{"formula": "elementary step *Al(CH₃)₃F + *MoF₅ → *Al(CH₃)₂F + *Mo(CH₃)F₅ on the Mo(321) surface", "xc": "harmonic transition-state theory on optB88-vdW//rev-vdW-DF2", "remark": "the same calculation in rev-vdW-DF2 missed its lab check on barriers; a bond is so stretched that an adsorbate may be little more than its pieces; the barrier may be far too high, as the path may not begin at the reactant's lowest pose; only an estimate, as no saddle converged", "log10 of the forward reaction rate per site in s⁻¹ at unit coverages and 200 °C": 0.0, "log10 of the forward reaction rate per site in s⁻¹ at unit coverages and 300 °C": 2.2, "log10 of the forward reaction rate per site in s⁻¹ at unit coverages and 400 °C": 3.8}
{"formula": "cyclo[CH(O)CH₂CH₂CHCHCH]* → cyclo[CCHCH(O)CH₂CH₂CH]* + H* on Ru(0001)", "xc": "harmonic transition-state theory on r²SCAN+rVV10//rev-vdW-DF2", "remark": "the same calculation in rev-vdW-DF2 missed its lab check on barriers", "log10 of the rate constant of the forward reaction in s⁻¹ at 200 °C": 8.5, "log10 of the rate constant of the forward reaction in s⁻¹ at 300 °C": 9.4, "log10 of the rate constant of the forward reaction in s⁻¹ at 400 °C": 9.9, "log10 of the reverse rate coefficient in s⁻¹ per surface site at 300 °C, for unit coverages of the reacting species": 8.6}